Computed values

Ta5Pt3Si8 [Pm] ((001) biaxial strain, ε = +1.5%) was studied in DFT (PBEsol), where its volume equals 15 Å³/atom. Within PBE+D3(BJ), AlBNP [P-6m2] ((0001) biaxial strain, ε = +0.75%) is found to have a volume of 14 Å³/atom. Within DFT (PBE), Ti5NbC3N3 [P3m1] (-1% axial strain in the [1-100] direction) is found to have an average lateral strain of 0.223 %. scheelite-type NaO4I (+3% biaxial strain parallel to (001), zero out-of-plane strain) was studied in DFT (PBE), where its energy relative to the unstrained structure equals 3.676 meV atom⁻¹ and its average of the two in-plane principal stresses (tension taken as positive) equals 1.482 GPa.